{"compound": "BiAlS3", "space_group": "P21/c", "system": "at 600 K", "method": "r2SCAN+rVV10", "cubic forces at classical thermal displacements percent of harmonic": 23, "four phonon percent of heat carrying phonons scattering": 12, "tunnelling percent of conductivity": 27}
{"compound": "CaAl2Se2S2", "space_group": "Cccm", "system": "absolute temperature 600 K", "method": "DFT-r2SCAN", "cubic forces at classical thermal displacements percent of harmonic": 23, "four phonon percent of heat carrying phonons scattering": 22, "tunnelling percent of conductivity": 24}